We ran DFT-HSE06 on interstitial H near the orthorhombic Hf<sub>0.5</sub>Zr<sub>0.5</sub>O<sub>2</sub>(100)/amorphous SiO<sub>2</sub> interface (4.1 Å into the orthorhombic Hf0.5Zr0.5O2 from interface 1, bonded to 1 O at charge +1, bonded to 1 Hf + 1 Zr at charge -1) (remark: one site in one model; the H stays a proton, with its electrons on the stack's own atoms; this method missed its lab check) and found that its isotropic HFCC (91Zr) of the atom with the largest spin population, charge state 0 is 52.5 MHz.